DFT results

crystal & symmetry & system & functional & lowest optical phonon at the zone centre (negative if imaginary) [cm⁻¹] \\
\hline
Hg$_2$Mg$_2$Se$_3$Te & P-4m2 & +1.6% biaxial strain in the (100) plane, other dimensions held & PET-MAD-S 1.6 (machine-learned potential) & 19.46 \\